Calculated properties

formula & space group & case & functional & remark & computed band-gap energy [eV] \\
\hline
ordered Hf$_{0.25}$Zr$_{0.75}$S$_{2}$ & R$\bar{3}$m & - & TPSSh & doubtful: the step to a band edge, which was taken from another method's bands, may not hold here & 1.53 \\
SnPb$_{2}$SSe$_{2}$ & P$\bar{3}$m1 & (11$\bar{2}$0) facet, 6.3 Å thin film & HSE & doubtful: the k-mesh, or the interpolation on it, may be too coarse & 0.00 \\
AlAuTi & - & (11$\bar{2}$0)-oriented slab, slab thickness of about 9 Å & HSE & - & 0.00 \\
Cu$_{2}$CaAs$_{2}$ & P4/nmm & (100) facet, 8.2 Å thin film & HSE & - & 0.00 \\